Computed values

Task: estimate the PET-OMAD-S (machine-learned potential) result for SrPd2As2 (I4/mmm).
Answer: energy of formation -0.78 eV per atom

Task: estimate the HSE06 result for Sc3NiIn2 (P4/mmm) (remark: doubtful: it includes the strain energy of another functional's geometry).
Answer: energy of formation -0.53 eV per atom

Task: estimate the r2SCAN result for cubic LiNaO4Se (F-43m, no. 216).
Answer: energy of formation -1.37 eV per atom

Task: estimate the r2SCAN result for monoclinic Ge2MgO8Zn3 (Cm, no. 8).
Answer: energy of formation -1.83 eV per atom

Q: What does r2SCAN give for orthorhombic BeS3Zn2 (Imm2, no. 44)?
A: The energy of formation is -1.05 eV per atom.

Q: What does r2SCAN+SOC give for Ti2Mo2N3 (I4/mmm)?
A: The energy of formation is -1.19 eV per atom.

Q: What does r2SCAN give for orthorhombic BaCaF6Sr (Imm2, no. 44)?
A: The energy of formation is -4.19 eV per atom.

Q: What does RPA@r2SCAN give for trigonal F6Li2Pb (P-31m, no. 162)?
A: The energy of formation is -2.53 eV per atom.

Experiment gives MgCl2 (R-3m) a formation enthalpy of -153.28 kcal/mol (chloromagnesite).
Task: estimate the rVV10 result for α-MgCl2 (R-3m).
Answer: energy of formation -2.08 eV per atom

Q: What does SCAN give for FePtSi2 (P4/mmm) (remark: doubtful: it includes the strain energy of another functional's geometry)?
A: The energy of formation is -0.34 eV per atom.

Q: What does optB88-vdW give for cubic InNi2 (Fd-3m, no. 227)?
A: The energy of formation is -0.01 eV per atom.

Q: What does AM05 give for trigonal RuTa2 (P-3m1, no. 164) (remark: doubtful: it includes the strain energy of another functional's geometry)?
A: The energy of formation is -0.27 eV per atom.